## gaseous TaF3, name: tantalum trifluoride
binary-encounter-Bethe (BEB) theory on Hartree-Fock orbitals with an ωB97M-V threshold results
remark: not checked against measurements; Hartree-Fock's electronic state may differ from DFT's
total electron-impact ionization cross section at 10 eV: 0.344 Å²
total electron-impact ionization cross section at 12 eV: 0.758 Å²
total electron-impact ionization cross section at 15 eV: 1.26 Å²
total electron-impact ionization cross section at 20 eV: 2.02 Å²
total electron-impact ionization cross section at 30 eV: 3.98 Å²
total electron-impact ionization cross section at 50 eV: 5.85 Å²